[r²SCAN] cubic CSi (F-43m), phosphorus on the silicon site at the undissociated screw dislocation, Burgers vector 1/2⟨110⟩, line along ⟨110⟩, core structure: glide set, reconstructed with a double period, one defect per 12.3 Å of line: nearest-neighbor distance of P at the dislocation core, charge state +1 = 1.8 angstrom, Löwdin charge on P at the dislocation core in charge state +1 = 0.89 e, distance r from the core center, most stable site, charge state +1 = 1.0 angstrom, excess Voronoi volume of its most stable site in the clean dislocation core, for charge state +1 = 17.9 %
[r²SCAN] cubic Ge (Fd-3m), Ge-site P impurity at the 30-degree Shockley partial dislocation, Burgers vector 1/6⟨112⟩, line along ⟨110⟩, glide plane (111), core structure: glide set, with its core atoms paired along the line, one defect per 16.1 Å of line: distance between phosphorus and its closest atom in the bulk, charge +1 = 2.43 angstrom, Löwdin charge of P in the bulk, charge state +1 = 0.07 e